Within r2SCAN+rVV10, one CO molecule in amorphous phase of GeSe₂ (static geometry at the minimum-energy site of one simulation cell, centre 1.74 Å from the closest atom of the guest-free glass, closest contact C···Se = 3.22 Å) (remark: a learned potential made the glass; counted from a lower form of the glass) is found to have an atoms-in-molecules (AIM) net molecular charge of -0.05 e, an internuclear distance of the molecule's bond of 1.138 Å, a maximum host-atom displacement of 1.97 Å and an E_strain (glass) of 0.02 eV.
a bilayer of BiTeI (Te-Bi-I from the bottom) on BiTeI (I-Bi-Te from the bottom) with its upper layer shifted 5/12 of the cell's long diagonal from AcB BaC stacking (sites lettered from the bottom, anions in capitals, AcB CbA is at 1/3) was studied in r2SCAN+rVV10 (remark: not checked against measurements), where its E_rel (reference: AcB CbA stacking) equals 9.86 meV per unit cell and its interlayer distance between facing atomic planes equals 3.393 Å.
Within binary-encounter-Bethe (BEB) theory on Hartree-Fock orbitals with an ωB97M-V threshold, gaseous Al(O)H (name: hydridooxoaluminium) (remark: this method missed its lab check) is found to have a peak electron-impact total ionization cross section (TICS) of 5.50 Å².
Within LAK on r2SCAN geometries, an In atom (with a share of the trapped electrons; neighbours O at 2.15, 2.24 and 2.32 Å; nearest metal Ga at 2.67 Å; 4.01 Å from the defect) at interstitial H (charge -1; as a hydroxyl; nearest metals Ga at 2.4 Å, In at 2.7 Å, Ga at 2.8 Å, Ga at 3.0 Å and Ga at 3.0 Å) in amorphous In-Ga-Zn oxide (In:Ga:Zn = 3:2:1) (remark: such values missed their lab check, which had only other elements; a learned potential made the glass; metals trap two of the electrons, and in HSE06 such forms are almost never as stable as charge +1) is found to have a quadrupole coupling constant C_Q of ¹¹⁵In of -434 MHz and a quadrupole asymmetry parameter η of 0.46.
Ptᵢ migration in hafnon (HfO₄Si) (path: the lowest for long-range travel along one line, charge +2) was studied in r2SCAN (remark: not checked against measurements), where its energy barrier to migration with the cell volume changed hydrostatically by -1.5% equals 1.127 eV, its energy barrier to migration with the cell volume changed hydrostatically by +1.5% equals 1.112 eV, its migration energy at -2% biaxial strain in the (001) plane equals 1.203 eV, its migration energy at +2% biaxial strain in the (001) plane equals 1.033 eV, its migration energy at -1% strain under uniaxial stress along [100], most favorable orientation equals 1.152 eV and its migration energy at +1% strain under uniaxial stress along [100], most favorable orientation equals 1.111 eV.
A defect pair of a substitutional W impurity at the In site and Zn on the Ga site (W_{In}–Zn_{Ga}) in GaInO₄Zn (space group P2/m) (Ga and Zn ordered in rows, charge 0, spin 1, on the In site with 6 O at a mean 2.19 Å, about Cs symmetry, nucleus: In with 6 O at 2.14 to 2.21 Å, 3.32 Å from the atom with the most spin, mean of 2 alike) was studied in PBEsol on HSE06 geometries (remark: sensitive to the k-mesh), where its indium-115 quadrupole coupling constant eQV_zz/h equals 151 MHz and its integrated spin magnetization in the atom's Voronoi volume equals 0.031 electrons.
Within rev-vdW-DF2, cyclo[CCCCHCHCH] adsorbed on Si-terminated tetragonal WSi2(112) precovered with 14.5 Si per nm² (1.24 nm² cell) (remark: the surface itself rearranges; the layer rearranges into a lower form than its reference; the search may have missed a lower arrangement of the layer) is found to have a d(C_ads–Si_surf), shortest of 1.88 Å, a largest C-C bond length inside the adsorbate of 1.42 Å and a length of the C–H bond in the adsorbed state of 1.09 Å.
Within r2SCAN+rVV10, the AbA BcB AbA CaC AbA polytype of 5-layer MoSe₂ (stacking sequence read from the bottom up, capital letters denote anions) (remark: not checked against measurements) is found to have a CBM energy at 0.56 of the distance from Γ to K, referenced to the top-surface vacuum level of -4.134 eV, a layer 1 character of the conduction-band minimum (bottom layer = 1) of 4 %, a layer 2 character of the conduction-band minimum (bottom layer = 1) of 13 %, a layer 3 character of the conduction-band minimum (bottom layer = 1) of 31 %, a layer 4 character of the conduction-band minimum (bottom layer = 1) of 40 % and a layer 5 character of the conduction-band minimum (bottom layer = 1) of 13 %.